First-principles data

1. quartz (SiO₂) (P3₂21), P-on-Si substitution (P_Si), charge +1, C2 symmetry: HSE06 at r2SCAN's lattice mean separation of the defect's phosphorus atom from 4 neighbouring oxygen atoms 1.528 Å
2. beta-Ga₂O₃ (C2/m), P-on-Ga substitution (P_Ga), charge +2, at a 4-fold site of Ga, Cs symmetry: PBEsol at r2SCAN's lattice mean separation of the defect's phosphorus atom from 4 neighbouring oxygen atoms 1.568 Å